Calculated properties

When MgCa [No. 221] is calculated with HSE06, the formation energy is -0.1 eV/atom.